First-principles data

Calculations on a surface Zn atom (bonded to 4 O; 1.3 Å below the adsorbate-free surface's top heavy atom; one of 4 alike) beside intact adsorbed SiF4 on hydroxylated wz-ZnO(0001) (5.6 μ-OH nm⁻²) (coverage 0.92 per nm²) with HSE06 ΔSCF on r²SCAN+rVV10 geometries (remark: its lab check passed, but had no case like this; the slab has an unscreened polarization field; the slab's own field lowers the top's lines by roughly 0.2 eV against the substrate's; a bond of the surface opens) yield a core-level Zn 2p3/2 binding-energy shift (relative to the substrate's own line) of 0.44 eV.